Formula  Space group  System  Theory  Theoretical band gap [eV]
trigonal CdZn2Te3  P3m1  -  HSE06  1.66
orthorhombic Al5Sb3Se3  Pmm2  +2.4% [010] uniaxial strain, lateral dimensions fixed  HLE17  1.37